DFT results

At the r2SCAN+rVV10 level, BiAsO$_4$ (bismuth arsenate) (No. 15) shows an energy of the self-trapped hole level above the valence band maximum of 1.29 eV and an energy gain upon hole self-trapping of 0.39 eV.